First-principles data

crystal; space group; case; theory; remark; result
NiZnSb; No. 216; J ∥ [110] on (001), single crystal, Fuchs-Sondheimer-type diffuse surfaces with p = 0; r2SCAN + a Boltzmann size-effect model; "not checked against measurements; its bulk resistivity comes from a calculation that missed its lab check"; "resistivity of a 5 nm wide square wire at 295 K 29.0 μΩ cm; resistivity of a 10 nm wide square wire at 295 K 18.0 μΩ cm; resistivity of a 20 nm wide square wire at 295 K 12.5 μΩ cm"
C40 TaSi2; P6222; averaged over orientations, single crystal with fully diffuse surfaces; PBEsol + a Boltzmann size-effect model; "not checked against measurements; its bulk resistivity comes from a calculation that missed its lab check"; "resistivity of a 5 nm wide square wire at 295 K 75.1 μΩ cm; resistivity of a 10 nm wide square wire at 295 K 54.4 μΩ cm; resistivity of a 20 nm wide square wire at 295 K 43.9 μΩ cm; resistivity of a 50 nm wide square wire at 295 K 37.8 μΩ cm"
CaAg; Cmcm; (010) top surface, current in that plane and perpendicular to [100], single crystal with fully diffuse surfaces; r2SCAN + a Boltzmann size-effect model; "not checked against measurements; its bulk resistivity comes from a calculation that missed its lab check"; "resistivity of a 5 nm wide square wire at 295 K 21.1 μΩ cm; resistivity of a 10 nm wide square wire at 295 K 14.6 μΩ cm; resistivity of a 20 nm wide square wire at 295 K 11.1 μΩ cm"
tetragonal YC₂; No. 139; monocrystalline with (001) top facet, current flow in the plane of that facet and normal to [100], zero surface specularity; r2SCAN + a Boltzmann size-effect model; "not checked against measurements; its bulk resistivity comes from a calculation that missed its lab check"; "resistivity of a 5 nm wide square wire at 295 K 48.9 μΩ cm; resistivity of a 10 nm wide square wire at 295 K 32.5 μΩ cm; resistivity of a 20 nm wide square wire at 295 K 24.5 μΩ cm"
Y₂Rh₃Ge; No. 166; monocrystalline with (0001) top facet, current flow in the plane of that facet and normal to [112̄0], zero surface specularity; r2SCAN + a Boltzmann size-effect model; "not checked against measurements; its bulk resistivity comes from a calculation that missed its lab check"; "resistivity of a 5 nm wide square wire at 295 K 81.2 μΩ cm; resistivity of a 10 nm wide square wire at 295 K 60.2 μΩ cm; resistivity of a 20 nm wide square wire at 295 K 49.5 μΩ cm"
Li2AgSn; F-43m; (111) top surface, current along [10-1], single crystal with fully diffuse surfaces; r2SCAN + a Boltzmann size-effect model; "not checked against measurements; its bulk resistivity comes from a calculation that missed its lab check"; "resistivity of a 5 nm wide square wire at 295 K 34.1 μΩ cm; resistivity of a 10 nm wide square wire at 295 K 21.4 μΩ cm; resistivity of a 20 nm wide square wire at 295 K 14.9 μΩ cm"
MoP; P-6m2; (10-11) top surface, current in that plane and perpendicular to [-12-10], single crystal with fully diffuse surfaces; r2SCAN + a Boltzmann size-effect model; "not checked against measurements; its bulk resistivity comes from a calculation that missed its lab check"; "resistivity of a 5 nm wide square wire at 295 K 32.5 μΩ cm; resistivity of a 10 nm wide square wire at 295 K 21.2 μΩ cm; resistivity of a 20 nm wide square wire at 295 K 15.5 μΩ cm"
CaCu2Ge2; I4/mmm; (101) top surface, current along [010], single crystal with fully diffuse surfaces; r2SCAN + a Boltzmann size-effect model; "not checked against measurements; its bulk resistivity comes from a calculation that missed its lab check"; "resistivity of a 5 nm wide square wire at 295 K 43.4 μΩ cm; resistivity of a 10 nm wide square wire at 295 K 27.2 μΩ cm; resistivity of a 20 nm wide square wire at 295 K 19.1 μΩ cm"